crystal; system; functional; remark; result
La-substituted ZrO₂ in the monoclinic P21/c structure (6.25% of cation sites, filled layer by layer in adjacent planes normal to the polar phase's c axis) with charge-balancing vacancies on 1.56% of the O sublattice; Zr₃₀La₂O₆₃ supercell, cell shape and volume relaxed to zero stress; r2SCAN+rVV10; -; "effective coordination number of La 5.8; mean bond length of La 2.328 Å; effective coordination number of Zr 6.7; mean bond length of Zr 2.145 Å; effective coordination number of O 3.4; mean bond length of O 2.151 Å"
Pca2₁ Hf₀.₅Zr₀.₅O₂ with 6.25% La on cation sites, compensated by vacancies on 1.56% of O sites; film orientation (001), +3% biaxial strain, Hf₁₅Zr₁₅La₂O₆₃ simulation cell, one quasi-random structure; r2SCAN+rVV10; -; "effective coordination number of La 6.5; mean bond length of La 2.419 Å; effective coordination number of Hf 6.3; mean bond length of Hf 2.140 Å; effective coordination number of Zr 6.2; mean bond length of Zr 2.146 Å"
antipolar orthorhombic (Pbca) ZrO2 with La on 12.5% of the cation sites, Ge on 6.25% of the cation sites and compensating vacancies on 3.12% of the O sites; stress-free, one quasi-random Zr26La4Ge2O62 cell; r2SCAN+rVV10; the antipolar phase is strongly distorted; "effective coordination number of La 7.2; mean bond length of La 2.434 Å; effective coordination number of Zr 6.4; mean bond length of Zr 2.141 Å; effective coordination number of Ge 4.1; mean bond length of Ge 1.809 Å"
tetragonal (P42/nmc) HfO2 with La on 6.25% of the cation sites and compensating vacancies on 1.56% of the O sites; stress-free, one quasi-random Hf30La2O63 cell; r2SCAN+rVV10; the tetragonal cell is distorted, and is tetragonal only on average; "effective coordination number of La 7.8; mean bond length of La 2.440 Å; effective coordination number of Hf 6.7; mean bond length of Hf 2.135 Å; effective coordination number of O 3.4; mean bond length of O 2.145 Å"
polar orthorhombic Hf₀.₅Zr₀.₅O₂ (space group Pca2_1) with 3.12% of the cations replaced by La and 3.12% by Ta; fully relaxed Hf₁₅Zr₁₅LaTaO₆₄ supercell, one special quasi-random structure; r2SCAN+rVV10; -; "effective coordination number of La 6.8; mean bond length of La 2.364 Å; effective coordination number of Hf 6.7; mean bond length of Hf 2.134 Å; effective coordination number of Zr 6.7; mean bond length of Zr 2.145 Å"
La-doped, O-deficient Pca2_1 Hf₀.₅Zr₀.₅O₂ with La on 6.25% of cation sites and O vacancies on 1.56% (charge-compensating) plus 1.56% (uncompensated) of the O sites; fully relaxed Hf₁₅Zr₁₅La₂O₆₂ supercell, one special quasi-random structure; r2SCAN+rVV10; -; "effective coordination number of La 6.2; mean bond length of La 2.418 Å; effective coordination number of Hf 6.6; mean bond length of Hf 2.131 Å; effective coordination number of Zr 6.5; mean bond length of Zr 2.143 Å"
lanthanum–titanium co-doped tetragonal Hf₀.₅Zr₀.₅O₂ (P42/nmc), on 12.5% and 6.25% of cation sites respectively, with 3.12% of O sites vacant as compensation; fully relaxed Hf₁₃Zr₁₃La₄Ti₂O₆₂ supercell, one special quasi-random structure; r2SCAN+rVV10; the tetragonal cell is distorted, and is tetragonal only on average; "effective coordination number of La 7.8; mean bond length of La 2.441 Å; effective coordination number of Hf 6.5; mean bond length of Hf 2.131 Å; effective coordination number of Zr 6.8; mean bond length of Zr 2.157 Å"
polar orthorhombic ZrO₂ (space group Pca2_1) with 3.12% of the cations replaced by La and 3.12% by Ta; fully relaxed Zr₃₀LaTaO₆₄ supercell, one special quasi-random structure; r2SCAN+rVV10; -; "effective coordination number of La 6.8; mean bond length of La 2.369 Å; effective coordination number of Zr 6.7; mean bond length of Zr 2.147 Å; effective coordination number of Ta 6.5; mean bond length of Ta 2.047 Å"
perovskite SrTiO₃ with 1 Sr replaced by La and 1 Ti by Al in a supercell of 8 formula units; SG P1, 1 SQS cell, unstressed; r2SCAN+rVV10; not checked against measurements; "effective coordination number of La 11.0; largest displacement of La from its ideal site 0.11 Å; mean bond length of Ti 1.949 Å; shortest bond of Ti 1.923 Å; effective coordination number of Ti 6; largest displacement of Ti from its ideal site 0.03 Å"
P21/c monoclinic Hf₀.₅Zr₀.₅O₂ with 3.12% La and 3.12% Ga cation-site substitution and 1.56% compensating O-site vacancies; fully relaxed Hf₁₅Zr₁₅LaGaO₆₃ supercell, one special quasi-random structure; r2SCAN+rVV10; -; "effective coordination number of La 5.9; mean bond length of La 2.366 Å; effective coordination number of Hf 6.6; mean bond length of Hf 2.122 Å; effective coordination number of Zr 6.6; mean bond length of Zr 2.138 Å"
Pbca-phase ZrO₂:La (La on 6.25% of cation sites) with compensating vacancies on 1.56% and further uncompensated vacancies on 1.56% of O sites; fully relaxed Zr₃₀La₂O₆₂ supercell, one special quasi-random structure; r2SCAN+rVV10; -; "effective coordination number of La 6.1; mean bond length of La 2.415 Å; effective coordination number of Zr 6.6; mean bond length of Zr 2.148 Å; effective coordination number of O 3.4; mean bond length of O 2.151 Å"
perovskite CaTiO₃ with 3 Ca replaced by La and 3 Ti by Al in a supercell of 8 formula units; SG P1, 1 SQS cell, unstressed; r2SCAN+rVV10; not checked against measurements; "effective coordination number of La 9.7; largest displacement of La from its ideal site 0.16 Å; mean bond length of Ti 1.942 Å; shortest bond of Ti 1.866 Å; effective coordination number of Ti 5.9; largest displacement of Ti from its ideal site 0.10 Å"